Calculated properties

With GGA-PBEsol, we obtain for a rutile cell of 8 TiO2 formula units with 1 Ti replaced with Mg and 1 O atom removed (lowest-energy configuration sampled, (110) thin film at +2% biaxial epitaxial strain, space group P1, axes referred to ideal rutile with a ≤ b) (remark: the same calculation in PBEsol on the r2SCAN+rVV10 structure missed its lab check; for one orientation of the dopants) a high-frequency dielectric constant along a of 5.73, a bb component of the electronic dielectric tensor of 5.92 and an ε∞ along c of 6.62.

Calculations on the gas-phase dissociative ionization e⁻ + InMeI → InMe⁺ + I + 2 e⁻ with ωB97M-V//ωB97X-D3(BJ) (remark: not checked against measurements) yield a thermochemical threshold Eth(0 K) of 8.99 eV.

With optB88-vdW//rev-vdW-DF2, we obtain for the surface reaction CHCHCCHCH_ads → CHCHC_ads + C2H2_ads over Mo(110) (remark: not checked against measurements) a ΔrE for separately adsorbed species of -0.68 eV.

Calculations on SiOH(a) → OH(a) + Si(a) on the Ru(0001) facet with harmonic transition-state theory on optB88-vdW//rev-vdW-DF2 (remark: the same calculation in rev-vdW-DF2 missed its lab check on barriers) yield a log10 of the rate constant of the forward reaction in s⁻¹ at 200 °C of -2.6, a log10 of the rate constant of the forward reaction in s⁻¹ at 300 °C of -0.1, a log10 of the rate constant of the forward reaction in s⁻¹ at 400 °C of 1.7 and a log10(k_rev/s⁻¹) at 300 °C, per site at unit coverages of 8.0.

Calculations on gaseous OsI4 (name: osmium tetraiodide) with ωB97M-V//ωB97X-D3(BJ) yield an anion energy change on optimisation from the neutral molecule's geometry of -0.87 eV.

With r2SCAN+rVV10, we obtain for a Si atom (bonded to 2 N and 2 C) of intact adsorbed SiMe2(NMe2)2 on dried amorphous SiO2, with strained, exposed Si and 1.4 free OH per nm² (coverage 0.69 per nm²) (remark: one small patch, and a learned potential made the glass; the surface is metastable, as it has a lower form) a distance from Si to its nearest bonded N neighbour of 1.71 Å, a max. Si-N bond distance of 1.87 Å, a distance from Si to its nearest bonded C neighbour of 1.84 Å, a max. Si-C bond distance of 1.85 Å and a vertical distance above the highest heavy atom of the adsorbate-free surface of 1.0 Å.

Calculations on wurtzite GaN containing 8.33 at.% boron relative to total cations ((0001) thin film under +1% biaxial strain, one quasirandom Ga44B4N48 supercell) with GGA-PBEsol (remark: the same calculation in r2SCAN+rVV10 missed its lab check) yield an ε∞ perpendicular to c of 5.91 and an ε∞,∥ of 6.02.

Calculations on the surface reaction hfac(ads) + NH3(ads) → Hhfac(ads) + NH2(ads) on Ir(111) (Hhfac: hexafluoroacetylacetone (enol), hfac: hexafluoroacetylacetonate) with optB88-vdW//rev-vdW-DF2 (remark: the same calculation in rev-vdW-DF2 missed its lab check; a lower minimum lies just before the saddle) yield an activation barrier from reactants adsorbed at infinite separation of 0.75 eV.

Calculations on the reaction N-H* + WCl5 → N-WCl4* + HCl on non-crystalline Si3N4 with 4.3 surface NH2 and 4.3 surface NH per square nanometer (1.16 nm² periodic slab, gas held at 10 Pa) with transition-state theory on HSE06-D3(BJ)//r2SCAN+rVV10 (remark: r2SCAN+rVV10 missed its lab check on sticking probabilities; its edge-sharing tetrahedra may be unusually reactive; one patch of a glass that a learned potential made; other bonds change too; the slab has a lower form) yield a lg(k_rev/s⁻¹), T = 250 °C of 3.9 and a lg of the reactive collision probability at the surface at 250 °C of 0.0.

With transition-state theory on optB88-vdW//r2SCAN+rVV10, we obtain for tricarbonyl(trimethylenemethane)ruthenium adsorbed on a full inhibitor layer of 1,2,4-triazole (bound by triazole → C2H2N3* + ½ H2; 5.6 per nm²), less one molecule per cell, on bare TiN(100) (1.78 nm² cell, gas at 10 Pa) (remark: not checked against measurements; with estimated vibrations) a log10 θeq of the intact molecule at 250 °C, neglecting reactions of -4.7.

Calculations on the gas-phase electron-impact dissociative ionization Si(CF3)3 + e⁻ → Si(CF3)2⁺ (rearranged) + CF3 + 2e⁻ with PBE0-D3(BJ)//ωB97X-D3(BJ) (remark: not checked against measurements) yield a thermochemical threshold Eth(0 K) of 10.01 eV.

With PBEsol on rescaled r2SCAN geometries, we obtain for a free-standing 0.85 nm diameter [2-1-10] nanowire of WC (P-6m2) (16 atoms per repeat, as W8C8, 300 K, current along the wire) (remark: not checked against measurements; functionals differ widely on its moments; its moments gain little, and may vanish with more k-points) a G_ball of 5.33 G₀, a Sharvin conductance per unit cross section GSh/A of 0.727 ×10¹⁵ S/m², a ballistic G/A as a fraction of the bulk value of 2.40, a ratio of electrical conductivity to that of the bulk for a common constant relaxation time of 2.54 and a percentage of ballistic conductance from the spin channel that dominates transport of 51 %.

Calculations on a Zn atom (bonded to 4 O; 3.18 Å from the defect) at interstitial H (charge -1; as a hydroxyl; nearest metals Zn at 2.4 Å, In at 2.5 Å, Zn at 2.6 Å, In at 2.6 Å and Zn at 2.8 Å) in amorphous InZnO_x (In/Zn = 1/3) with HSE06 on r2SCAN geometries (remark: such values missed their lab check; a learned potential made the glass; metals trap two of the electrons, and in HSE06 such forms are almost never as stable as charge +1; includes a lasting rearrangement of the glass) yield a ⁶⁷Zn NQCC (C_Q) of 10.3 MHz.

With r2SCAN + Boltzmann transport with a constant mean free path, we obtain for SrPdGa3 (Cmcm, no. 63) (r2SCAN-optimized geometry with lattice parameters c < a < b) (remark: this method missed its lab check; a component's sign depends on the scattering that is assumed) a normal Hall coefficient at 295 K (low field along a, negative for n-type conduction) of -0.066 ×10⁻¹⁰ m³/C, an ordinary RH (B ∥ b, B → 0, 295 K) of 0.161 ×10⁻¹⁰ m³/C, a low-field ordinary Hall coefficient RH at 295 K for B ∥ c of -5.37 ×10⁻¹⁰ m³/C and an orientation-averaged normal Hall coefficient at 295 K (low field, negative for n-type conduction) of -1.76 ×10⁻¹⁰ m³/C.

Calculations on the vacancy-O pair (V_Si–O_i) in diamond cubic elemental silicon (Fd-3m, no. 227) (charge -1, spin 1/2, about C2v symmetry, nucleus: Si with 4 Si at 2.36 to 2.37 Å, 6.08 Å from the atom with the most spin, mean of 2 alike) with r2SCAN on HSE06 geometries (remark: the isotropic part lacks core polarization) yield a Fermi-contact hyperfine coupling a for silicon-29 of -14.2 MHz and an anisotropic part b of the silicon-29 hyperfine interaction (where A∥ = a + 2b) of -1.70 MHz.

With ωB97M-V/C-PCM//B3LYP-D4, we obtain for the water-induced splitting of the Si–N linkage of Si(NH2)(OH)2-NH2 (a molecular model of silicon nitride) in aqueous media (associative route in pure H₂O, 3 explicit waters in addition to the reactants) (remark: this method missed its lab check) a ΔG of the reactant complex vs. separated reactants (25 °C) of 11.0 kJ mol⁻¹, a first transition-state free energy referenced to the reactants at infinite separation (silicon–oxygen bond formation, 25 °C) of 62.3 kJ mol⁻¹, a Gibbs free energy of the first intermediate (adduct) relative to the separated reactants at 25 °C of 61.6 kJ mol⁻¹, a TS2 free energy referenced to the free reactants (H-transfer step, T = 25 °C) of 62.4 kJ mol⁻¹, a Gibbs free energy change from the separated reactants to the second intermediate, an adduct, at 25 °C of 58.5 kJ mol⁻¹ and a Gibbs free energy change for forming the third intermediate (adduct) from the isolated reactants at 25 °C of -2.8 kJ mol⁻¹.